Computed values

Task: estimate the DFT (PBEsol) result for ordered CdS0.25Se0.75 (P4/mmm).
Answer: density 6.848 g/cm³, mean distance to the nearest neighbour 2.749 Å, lattice constant a 3.949 Å, lattice constant c 11.18 Å and mean distance from the Cd site to its 6 nearest neighbours 2.793 Å

Q: What does DFT (r2SCAN) give for Be4ZnTe5 (R-3m)?
A: The density is 6.059 g/cm³, the mean distance to the nearest neighbour is 2.656 Å, the lattice constant a is 3.839 Å, the lattice constant c is 47.63 Å and the mean distance from the Be site to its 6 nearest neighbours is 2.698 Å.

Q: What does DFT (PBEsol) give for Cd3SnZnTe5 (R3m)?
A: The density is 7.197 g/cm³, the mean distance to the nearest neighbour is 2.947 Å, the lattice constant a is 4.219 Å, the lattice constant c is 52.07 Å and the mean distance from the Cd site to its 6 nearest neighbours is 3.004 Å.

Task: estimate the DFT (r2SCAN) result for NiAg4 (Immm).
Answer: density 10.26 g/cm³, mean distance to the nearest neighbour 2.750 Å, lattice constant a 2.861 Å, lattice constant b 3.845 Å, lattice constant c 14.42 Å and mean distance from the Ni site to its 12 nearest neighbours 2.779 Å

Task: estimate the hybrid DFT (HSE06) result for ordered In0.5Ga0.5Al2BiSb2 (Cm).
Answer: density 5.334 g/cm³, mean distance to the nearest neighbour 2.690 Å, lattice constant a 23.07 Å, lattice constant b 4.446 Å, lattice constant c 7.707 Å and β of the conventional cell 109.4 °

Q: What does DFT (PBEsol) give for Rb2NaTa3O9 (P-3m1)?
A: The density is 7.605 g/cm³, the mean distance to the nearest neighbour is 2.164 Å, the lattice constant a is 5.663 Å, the lattice constant c is 6.924 Å and the mean distance from the Rb site to its 12 nearest neighbours is 2.837 Å.

Q: What does DFT (PBEsol) give for MnFe3Te4 (P-42m)?
A: The density is 6.706 g/cm³, the mean distance to the nearest neighbour is 2.527 Å, the lattice constant a is 5.685 Å, the lattice constant c is 5.616 Å and the mean distance from the Te site to its 4 nearest neighbours is 2.541 Å.

Task: estimate the DFT (r2SCAN) result for Nb7Co (Im-3m).
Answer: density 8.609 g/cm³, mean distance to the nearest neighbour 2.811 Å, lattice constant a 6.492 Å and mean distance from the Nb site to its 8 nearest neighbours 2.811 Å

Task: estimate the DFT (r2SCAN) result for ordered YTa0.5Nb0.5O4 (P-1).
Answer: density 6.542 g/cm³, mean distance to the nearest neighbour 1.973 Å, lattice constant a 5.115 Å, lattice constant b 5.447 Å, lattice constant c 10.62 Å and mean distance from the Y site to its 8 nearest neighbours 2.367 Å

Q: What does DFT (r2SCAN) give for ordered Sn0.5Ge0.5AlP2 (Fmm2)?
A: The density is 3.603 g/cm³, the mean distance to the nearest neighbour is 2.377 Å, the lattice constant a is 7.713 Å, the lattice constant b is 9.126 Å, the lattice constant c is 9.669 Å and the mean distance from the Al site to its 4 nearest neighbours is 2.430 Å.

Q: What does DFT (r2SCAN) give for CrTa4NbSi6 (P2/m)?
A: The density is 8.602 g/cm³, the mean distance to the nearest neighbour is 2.517 Å, the lattice constant b is 3.633 Å, the lattice constant c is 8.883 Å and the mean distance from the Si site to its 6 nearest neighbours is 2.556 Å.

Q: What does DFT (r2SCAN) give for LaAlS3 (R-3c)?
A: The density is 4.253 g/cm³, the mean distance to the nearest neighbour is 2.489 Å, the lattice constant a is 6.754 Å, the lattice constant c is 15.54 Å and the mean distance from the S site to its 2 nearest neighbours is 2.403 Å.

Q: What does DFT (PBEsol) give for copper germanium selenide (Cm)?
A: The density is 5.658 g/cm³, the mean distance to the nearest neighbour is 2.365 Å, the lattice constant a is 6.852 Å, the lattice constant b is 11.78 Å, the lattice constant c is 6.742 Å and the β of the conventional cell is 109.7 °.
As measured, Cu2GeSe3 (tetragonal) has a density of 5.57 g/cm³ (experimental, not X-ray).

Task: estimate the DFT (PBEsol) result for PdAu5Ga2Bi2 (P3m1) (remark: doubtful).
Answer: density 13.08 g/cm³, mean distance to the nearest neighbour 2.741 Å, lattice constant a 4.522 Å, lattice constant c 11.82 Å and mean distance from the Pd site to its 7 nearest neighbours 2.780 Å

Q: What does DFT (r2SCAN) give for CdSnSb2 (Pmn21)?
A: The density is 5.594 g/cm³ and the mean distance to the nearest neighbour is 2.800 Å.

Q: What does r2SCAN+D3(BJ) give for ZrSnS4 (C2/m)?
A: The density is 4.058 g/cm³, the mean distance to the nearest neighbour is 2.555 Å, the lattice constant a is 13.33 Å, the lattice constant b is 3.654 Å, the lattice constant c is 6.410 Å and the β of the conventional cell is 117.5 °.

Q: What does DFT (r2SCAN) give for YNi2O6 (P-31m)?
A: The density is 5.129 g/cm³, the mean distance to the nearest neighbour is 1.889 Å, the lattice constant a is 4.810 Å, the lattice constant c is 4.883 Å and the mean distance from the Ni site to its 6 nearest neighbours is 1.841 Å.

Task: estimate the DFT (r2SCAN) result for TiMn2B4 (Immm).
Answer: density 5.593 g/cm³, mean distance to the nearest neighbour 1.966 Å, lattice constant a 2.981 Å, lattice constant b 3.114 Å, lattice constant c 12.86 Å and mean distance from the Mn site to its 7 nearest neighbours 2.210 Å

Task: estimate the DFT (r2SCAN) result for Y5OSe4 (I4/m).
Answer: density 5.870 g/cm³, mean distance to the nearest neighbour 2.631 Å, lattice constant a 8.821 Å, lattice constant c 5.646 Å and mean distance from the O site to its 4 nearest neighbours 2.442 Å

Task: estimate the r2SCAN+rVV10 result for Mg2MnIBr5 (Cm) (antiferromagnetic order between adjacent (001) planes).
Answer: density 4.145 g/cm³ and mean distance to the nearest neighbour 2.684 Å

Task: estimate the hybrid DFT (HSE06) result for Cs2AgRhCl6 (Fm-3m).
Answer: density 4.227 g/cm³, mean distance to the nearest neighbour 2.659 Å, lattice constant a 10.27 Å and mean distance from the Cs site to its 12 nearest neighbours 3.637 Å

Q: What does DFT (r2SCAN) give for RhNi3Ag2 (Amm2)?
A: The density is 10.22 g/cm³, the mean distance to the nearest neighbour is 2.543 Å, the lattice constant a is 4.332 Å, the lattice constant b is 7.897 Å, the lattice constant c is 4.700 Å and the mean distance from the Ni site to its 12 nearest neighbours is 2.655 Å.

Task: estimate the DFT (PBEsol) result for Mn4PdAl5 (P4/mmm).
Answer: density 5.910 g/cm³, mean distance to the nearest neighbour 2.575 Å, lattice constant a 2.774 Å, lattice constant c 16.84 Å and mean distance from the Mn site to its first shell of neighbours 2.674 Å

Q: What does DFT (r2SCAN) give for VAlO3 (P63/mmc)?
A: The density is 4.308 g/cm³, the mean distance to the nearest neighbour is 1.889 Å, the lattice constant a is 3.117 Å, the lattice constant c is 11.54 Å and the mean distance from the Al site to its 5 nearest neighbours is 1.838 Å.

Q: What does rVV10 give for NdOI (P4/nmm)?
A: The density is 6.247 g/cm³, the mean distance to the nearest neighbour is 2.720 Å, the lattice constant a is 4.103 Å, the lattice constant c is 9.070 Å and the mean distance from the Nd site to its 4 nearest neighbours is 2.355 Å.
Experiment gives NdOI (P4/nmm) a = 4.056, c = 9.183 Å (PbFCl type).

Q: What does hybrid DFT (HSE06) give for rock-salt gallium mononitride ((110)-plane biaxial strain: +1.5%)?
A: The density is 7.285 g/cm³, the mean distance to the nearest neighbour is 2.114 Å, the shortest distance from Ga to its first shell of neighbours is 2.114 Å, the longest distance from Ga to its first shell of neighbours is 2.136 Å and the strain normal to the (110) plane is -0.622 %.
Measurements on unstrained GaN (P63mc) find a density of 6.1 g/cm³ (298 K).

Task: estimate the DFT (PBEsol) result for Ni5AuCu4Bi2 (Cm).
Answer: density 11.89 g/cm³, mean distance to the nearest neighbour 2.541 Å, lattice constant a 14.31 Å, lattice constant b 4.345 Å, lattice constant c 5.682 Å and β of the conventional cell 113.2 °

Task: estimate the DFT (r2SCAN) result for CuInSb (I4mm).
Answer: density 7.659 g/cm³, mean distance to the nearest neighbour 2.837 Å, lattice constant a 3.166 Å, lattice constant c 12.98 Å and mean distance from the Cu site to its 12 nearest neighbours 2.953 Å

Q: What does DFT (PBEsol) give for Li2AgSb (Amm2)?
A: The density is 4.275 g/cm³, the mean distance to the nearest neighbour is 2.680 Å, the lattice constant a is 4.770 Å, the lattice constant b is 5.153 Å, the lattice constant c is 7.696 Å and the mean distance from the Li site to its first shell of neighbours is 3.114 Å.

Task: estimate the DFT (r2SCAN) result for TiTaCo3Ni (R3m) (remark: doubtful).
Answer: density 10.21 g/cm³, mean distance to the nearest neighbour 2.485 Å, lattice constant a 4.678 Å, lattice constant c 11.96 Å and mean distance from the Ni site to its 6 nearest neighbours 2.407 Å

Q: What does DFT (r2SCAN) give for ordered Ta0.5Nb0.5N (Pm) (ordered, space group Pm, 42% unlike pairs)?
A: The density is 10.95 g/cm³, the mean distance to the nearest neighbour is 2.080 Å, the lattice constant a is 9.035 Å, the lattice constant b is 2.913 Å, the lattice constant c is 10.44 Å and the β of the conventional cell is 90.01 °.

Q: What does DFT (PBEsol) give for LiCuAlGaSe4 (Ama2)?
A: The density is 4.547 g/cm³, the mean distance to the nearest neighbour is 2.408 Å, the lattice constant a is 7.819 Å, the lattice constant b is 7.812 Å and the lattice constant c is 11.55 Å.